ordered Nb₀.₅Ta₀.₅C in No. 123; GGA-PBE; density of states N(E) averaged over approximately EF ± 0.2 eV: 0.338 states/eV per atom; Fermi-surface average of vF: 8.485 10⁵ m/s
Ti3CN2 in P-3m1, +1% biaxial strain in the (11-20) plane; DFT-LDA (remark: doubtful: the k-mesh, or the interpolation on it, may be too coarse); density of states N(E) averaged over approximately EF ± 0.2 eV: 0.395 states/eV per atom
alpha-WB in I41/amd, -3% biaxial strain in the (001) plane; GGA-PBE (remark: doubtful: the run may have ended in a false, metastable or unconverged electronic or spin state); density of states N(E) averaged over approximately EF ± 0.2 eV: 0.272 states/eV per atom
Se₄TaV in No. 187; GGA-PBEsol; density of states N(E) averaged over approximately EF ± 0.2 eV: 0.629 states/eV per atom; spin polarization ratio near the Fermi energy: -21.46 %; maximum atom-resolved spin moment: 1.080 μB